Computed values

hafnium zirconium nitride (Hf2ZrN) (Pnna) was studied in GGA-PBEsol (remark: without LO-TO splitting), where its highest phonon wavenumber at q = 0 (without LO–TO splitting) equals 534 cm⁻¹. intermetallic ZrNiCuAl (F-43m) was studied in HSE, where its electronic DOS in a window of about ±0.2 eV centered on the Fermi energy equals 0.283 states/eV per atom and its average band velocity magnitude at E_F equals 5.063 10⁵ m/s. Sc2Ge2Te5 (R3m) was studied in r2SCAN-L, where its electronic DOS in a window of about ±0.4 eV centered on the Fermi energy equals 0.204 states/eV per atom. Within HSE, Sr2ScO3F(1 0 0) (P4/nmm) (film thickness 4.0 Å) is found to have a calculated lowest direct band-gap energy E_dir of 4.494 eV.